{"formula": "hexagonal GaN", "case": "B on the Ga site (B_Ga), spin magnetic moments of 1 and 0 μB in charge states +1 and 0, respectively", "xc": "HSE", "remark": "from an extrapolated curve; such barriers missed their lab check, and real ones can be far lower", "Marcus capture barrier (electron capture at charge +1) [eV]": 0.59, "classical capture barrier from the configuration-coordinate curves (hole capture at charge 0) [eV]": 0.48, "Marcus capture barrier (hole capture at charge 0) [eV]": 0.31}
{"formula": "freestanding (100)-oriented HfO2 thin film 6 cation layers thick, cut from the ferroelectric orthorhombic Pca2_1 phase", "case": "polar along c, each face carrying 2 HCl per 25 Å² surface cell", "xc": "r2SCAN+rVV10", "remark": "not checked against measurements; sensitive to the arrangement of H", "magnitude of the difference between its faces' vacuum levels [eV]": 0.00, "change in ionisation energy from the bare film (from the bulk band edge, mean of both faces) [eV]": 0.77}
{"formula": "two-atom system of uncharged Ir and Pt in free space", "case": "head-on approach along the lowest potential curve found, at the stated c.m. energy", "xc": "scalar-relativistic r2SCAN", "remark": "not checked against measurements", "distance of closest approach (at 1000 eV) [Å]": 0.779, "distance of closest approach (at 3000 eV) [Å]": 0.589}
{"formula": "amorphous GaZnO_x (Ga/Zn = 2/1)", "case": "O atom (neighbours Ga at 1.80 Å (which has 4 O), Zn at 1.90 Å (3 O), Zn at 1.93 Å (4 O); 2.47 Å from the defect) at interstitial H (charge -1; as H on metal; nearest metals Zn at 1.6 Å, Zn at 1.7 Å, Zn at 2.4 Å, Zn at 2.8 Å and Ga at 3.5 Å)", "xc": "r2SCAN ΔSCF", "remark": "not checked against measurements; a learned potential made the glass; usually not the lowest form at this charge; includes a lasting rearrangement of the glass; without the cell's charged background, about 0.2 eV higher per unit of positive charge", "core-level O 1s binding-energy shift (relative to its element's mean in the defect-free film) [eV]": -0.40}
{"formula": "bare Ta(110) slab", "case": "surface Ta atom (bonded to 10 Ta, and to Cl of the adsorbate; level with the adsorbate-free surface's top heavy atom; one of 6 alike) beside reacted AlCl3 (split into Al (on Ta) and 3 × Cl (on Ta)), surface coverage 0.81 nm⁻²", "xc": "RPBE ΔSCF on r2SCAN+rVV10 geometries", "remark": "its lab check passed, but had no case like this; other products may be lower", "core-level Ta 4f7/2 binding energy (from the Fermi level, calibrated to one measured line) [eV]": 22.00, "core-level Ta 4f7/2 binding-energy shift (relative to the substrate's own line) [eV]": 0.43}
{"formula": "reaction Ir(CH2CHCHCH2)(Cp)* + H* → Ir(CH2CHCHCH2)* + CpH* on Ir(111)", "xc": "rev-vdW-DF2", "remark": "this method missed its lab check; the path may rise further; only an estimate, as no saddle converged", "activation barrier from the separately adsorbed reactants [eV]": 1.06}
{"formula": "gas-phase dissociation ZnEtF → ZnF + C2H5", "xc": "B2GP-PLYP-D3(BJ)//ωB97X-D3(BJ)", "remark": "not checked against measurements", "bond dissociation energy at 0 K [eV]": 2.94}
{"formula": "4-layer stack of BN in Ab Ca Ab Bc stacking", "case": "stacking written from the bottom layer up, anion sites capitalized", "xc": "LDA", "remark": "not checked against measurements", "mean electrostatic potential at layer 2's atoms minus layer 1's (from the bottom) [mV]": -126.2, "mean electrostatic potential at layer 3's atoms minus layer 2's (from the bottom) [mV]": 142.4, "mean electrostatic potential at layer 4's atoms minus layer 3's (from the bottom) [mV]": 131.1}
{"formula": "P21/c ZrO2 co-doped with 6.25% Nb on the cation sublattice and 3.12% N on the anion sublattice", "case": "fully relaxed Zr30Nb2O62N2 supercell, one special quasi-random structure", "xc": "HSE", "remark": "not checked against measurements", "calculated band gap (counting any defect levels) [eV]": 4.5}
{"formula": "Al impurity at the coincidence interface of (111)-oriented Cu and (0001)-oriented Ru", "case": "1 solute per 0.72 nm², 13:12 surface unit cell match, twist angle 16.1°, Ru strain -2.7% and -2.7%", "xc": "GGA-PBEsol", "remark": "the same calculation in r2SCAN missed its lab check; an idealized interface, with no sites tried inside the Ru; the conductor would break within itself first", "Rice-Wang change in the work of separation per solute atom (negative if embrittling) (solute on the Cu fracture surface) [eV]": 0.17}
{"formula": "a free-standing (011) film of 8 cation layers cut from polar orthorhombic (Pca21) ZrO2", "case": "polar axis c, with 1 × (3 O replaced by 2 N) on each face per 38 Å² cell", "xc": "r2SCAN+rVV10", "remark": "not checked against measurements; it may have no barrier to the lower form; only metastable", "change from the bulk in the spacing between cation layers 7 and 8 (counted from the polarization's positive face) [%]": -7.7}
{"formula": "O2(ads) → 2 O(ads) on Cp-covered Ru(0001) (1.3 Cp nm⁻²)", "case": "1.59 nm² surface supercell", "xc": "harmonic transition-state theory on r2SCAN+rVV10//rev-vdW-DF2", "remark": "the same calculation in rev-vdW-DF2 missed its lab check on clean surfaces' barriers; any barrier to entering the layer is left out", "log10 of the reaction probability per collision from the gas (300 °C, if the layer doesn't block it)": 0.0}
{"formula": "hydrogen-covered silicon (001)-2×1 surface with a single subsurface gallium atom immediately under the reacting site", "case": "reaction H* + H* → H2(g) (recombinative desorption) at the two atoms of one dimer (Si-H and Si-H), surface cell area 2.36 nm²", "xc": "HSE06-D3(BJ)//r2SCAN+rVV10", "remark": "not checked against measurements; its electronic state is in doubt", "reaction energy (to the separated products) [eV]": 1.26, "reaction energy (to the adsorbed products, before desorption) [eV]": 1.19}
{"formula": "Ti_W in W(100) (site depth 4.6 Å)", "xc": "BEEF-vdW on rescaled rev-vdW-DF2 geometries", "remark": "the same calculation in rev-vdW-DF2 missed its lab check on pure metals", "substitution energy (Ti taken from solid Ti, W returned to solid W) [eV]": -0.43}
{"formula": "gas-phase Cl-loss channel [MgClBr]⁺ → [MgBr]⁺ + Cl", "xc": "ωB97M-V//ωB97X-D3(BJ)", "remark": "not checked against measurements", "dissociation energy at 0 K [eV]": 1.64}
{"formula": "NH3* + I* -> NH2* + HI* on Al/Co-terminated CoAl (110)", "xc": "RPBE//rev-vdW-DF2", "activation barrier from the separately adsorbed reactants [eV]": 2.08}
{"formula": "gaseous Ge(NHMe)(NEtMe)", "case": "name: (ethylmethylamido)(methylamido)germanium", "xc": "ωB97M-V without VV10//ωB97X-D3(BJ)", "remark": "not checked against measurements", "mean static electronic polarizability [Å³]": 15.4}
{"formula": "HfN", "sg": "Fm-3m", "case": "carbon atoms randomly occupying nitrogen lattice sites, c = 12.0/100 per lattice site, or 24% relative to N sites only, static ions, directional average", "xc": "PBEsol + Kubo-Greenwood", "remark": "not checked against measurements", "residual resistivity [μΩ cm]": 7.0, "residual resistivity per defect concentration [μΩ cm per % of sites]": 0.58}
{"formula": "interstitial H near the interface of SiO2 on Si(001) under 1.5% biaxial tension", "case": "8.2 Å into Si from interface 1, 2 Si bonds at q = +1, 1 Si bonds at q = -1", "xc": "HSE", "remark": "one site in one model; this method missed its lab check", "effective correlation energy U (charge 0) [eV]": -0.04}
{"formula": "lone Hf atom on substrate-free pristine single-layer graphene", "xc": "r2SCAN+rVV10", "remark": "this method missed its lab check", "binding energy (at its deepest site, against the free atom, positive if bound) [eV]": 1.64, "energy relative to the free atom (at the transition state for passing through) [eV]": 4.65, "energy relative to bulk Hf (at its deepest site) [eV]": 5.05, "energy relative to bulk Hf (at the transition state for passing through) [eV]": 11.33}
{"formula": "the Σ11 (77-1)/(-5-57)[1-10] asymmetric tilt grain boundary in rock-salt TiN", "xc": "RPBE", "remark": "not checked against measurements", "work of separation [J/m²]": 2.88}
{"formula": "the gas-phase reaction InH2(NH2) → InH(NH2) + H", "xc": "a collision-limit estimate on PBE0-D3(BJ)", "remark": "not checked against measurements", "log10 of an upper bound on the high-pressure rate constant in s⁻¹ (200 °C)": -15.4, "log10 of an upper bound on the high-pressure rate constant in s⁻¹ (300 °C)": -9.8, "log10 of an upper bound on the high-pressure rate constant in s⁻¹ (400 °C)": -5.8}
{"formula": "the reaction CH3NH* → CH3* + NH* on Si/Ti-terminated C54-TiSi2(131) (axes a < b < c)", "xc": "harmonic transition-state theory on r2SCAN+rVV10//rev-vdW-DF2", "remark": "the same calculation in rev-vdW-DF2 missed its lab check on barriers", "log10 of the forward rate constant in s⁻¹ (200 °C)": 0.7, "log10 of the forward rate constant in s⁻¹ (300 °C)": 2.9, "log10 of the forward rate constant in s⁻¹ (400 °C)": 4.4, "log10 of the backward rate constant in s⁻¹ (300 °C, per site at unit coverages)": -7.0}
{"formula": "amorphous SiO2 with 4.1 OH per nm²", "case": "reaction O-H* + HfCpCl3 → O-Hf(C5H5)Cl2* + HCl (HfCpCl3 = trichloro(cyclopentadienyl)hafnium) at a full inhibitor layer of (dimethylamino)trimethylsilane (bound by SiMe3(NMe2) + H* → SiC3H9* + C2H7N; 2.8 per nm²), less one molecule per cell,, 1.45 nm² cell", "xc": "r2SCAN+rVV10", "remark": "one patch of a glass that a learned potential made; the slab has a lower form", "reacting H-Cl distance at the transition state [Å]": 1.39, "reacting Hf-O distance at the transition state [Å]": 2.07, "reacting O-H distance at the transition state [Å]": 1.50, "reacting Hf-Cl distance at the transition state [Å]": 2.86}
{"formula": "an adatom of O on free-standing monolayer PdSe2 (pentagonal)", "xc": "r2SCAN+rVV10", "remark": "the carrier is lower when delocalised; such values missed their lab check", "transition level above valence band (0/-1) [eV]": 2.01, "transition level below conduction band (0/-1) [eV]": -0.40, "transition level relative to the vacuum level (0/-1) [eV]": -3.60}
{"formula": "H2O on Al-terminated RuAl(100)", "xc": "rev-vdW-DF2", "zero-point energy change on adsorption [eV]": 0.08, "net Bader charge on the adsorbate [e]": -0.13, "work function change on adsorption (one adsorbate per 1.07 nm²) [eV]": -0.35, "highest harmonic wavenumber of the adsorbate [cm-1]": 3537}
{"formula": "InGaZnO4", "sg": "P2/m", "case": "Cr on the Ga site (Cr_Ga), cation-ordered cell, minimum-energy defect configuration for every charge state", "xc": "HSE", "remark": "the supercell may bias an open shell's anisotropy; not checked against measurements", "change in formation energy at a hydrostatic volume change of -1.5% (charge +2, Fermi level at the valence band top) [meV]": 74, "change in formation energy at a hydrostatic volume change of +1.5% (charge +2, Fermi level at the valence band top) [meV]": -75, "change in formation energy at -2% biaxial strain in the (001) plane (charge +2, Fermi level at the valence band top) [meV]": -184, "change in formation energy at +2% biaxial strain in the (001) plane (charge +2, Fermi level at the valence band top) [meV]": 154, "change in formation energy at -1% strain under uniaxial stress along [100] (charge +2, Fermi level at the valence band top) [meV]": 0, "change in formation energy at +1% strain under uniaxial stress along [100] (charge +2, Fermi level at the valence band top) [meV]": -3}
{"formula": "AlN (10-10) surface, NH2:Al = 1:1 and H:N = 1:1 in the top layer, NH2 on Al and H on N", "case": "reaction N-AlMe2* + N2H4 → N-AlMe(NHNH2)* + CH4 (co-reactant's ligand exchange; following N-H* + AlMe3 → N-AlMe2* + CH4; the grafted Al is bonded to one N and one NH2 of the surface), surface cell area 0.93 nm²", "xc": "r2SCAN+rVV10", "remark": "the saddle covers only part of the step", "lower bound on the transition state's imaginary frequency [cm-1]": 1068}
{"formula": "gaseous In(OH)2", "case": "name: dihydroxoindium", "xc": "ωB97M-V//ωB97X-D3(BJ)", "remark": "not checked against measurements", "vertical ionization energy [eV]": 8.63, "adiabatic ionization energy [eV]": 7.69, "vertical electron affinity [eV]": 1.91, "adiabatic electron affinity [eV]": 2.40, "anion vertical detachment energy [eV]": 2.74}
{"formula": "amorphous SiO2 with one OH group to six Si (modelled as Si36O75H6)", "case": "one NH3 molecule", "xc": "transition-state theory on r2SCAN on r2SCAN+rVV10 geometries", "remark": "not checked against measurements; the glass is a bond-switching model; may hold only below about 10^-1 Pa; uncertain by an order of magnitude or more; a real film may be far more permeable; in some cells what the saddle joins is unconfirmed, or the barrier is only a lower bound for its path, or a lower path may be missing, or one of the path's saddles is unconfirmed, so the barrier may be too low", "log10 of the permeability in mol/(m s Pa) (dilute gas, 25 °C, median over 5 cells)": -26.4}
{"formula": "C10H8N2 in aqueous solution", "case": "singlet; ligand, in any protonation state: 2,2′-bipyridine", "xc": "B3LYP-D4/C-PCM with no outer waters", "highest harmonic wavenumber [cm-1]": 3219}
{"formula": "Si dangling-bond centre with three Si neighbours near the interface of SiO2 and Si0.75Ge0.25(001) strained to Si", "case": "0.8 Å into the Si0.75Ge0.25 from interface 2, total charge 0, reaction: Si• + H2O → Si-OH + H", "xc": "HSE06 + transition-state theory with a kT/h prefactor", "remark": "one path at one site in one model; the bonds that change differ from those named; the released atom ends up bonded, not free; the reactants have a lower arrangement; not checked against measurements", "log10 of the zero-point-corrected forward rate per second (at 125 °C)": 3.1, "log10 of the zero-point-corrected forward rate per second (at 400 °C)": 7.3}